According to DFT (r2SCAN), the (110) surface plane of Ta2VFe in Fm-3m (10.8 Å thin film) has a density of states within about 0.2 eV of the Fermi level of 1.088 states/eV per atom.
At the DFT (r2SCAN) level, the (110) surface of HfVAu4 in P4/mmm (4.9 Å film) shows a density of states within about 0.2 eV of the Fermi level of 0.509 states/eV per atom, a spin polarisation near the Fermi level of -21.34 % and a largest spin moment on one atom of 2.429 μB.
At the r²SCAN+SOC level, the (100) surface plane of AuCu3 in I4/mmm (7.4 Å thin film) (remark: doubtful) shows a density of states within about 0.2 eV of the Fermi level of 0.306 states/eV per atom.
At the hybrid DFT (HSE06) level, the (110) surface plane of Fe2Pt4Ni3 in C2/m (10.2 Å thin film) shows a density of states within about 0.2 eV of the Fermi level of 0.311 states/eV per atom, a spin polarisation near the Fermi level of -34.80 % and a largest spin moment on one atom of 3.654 μB.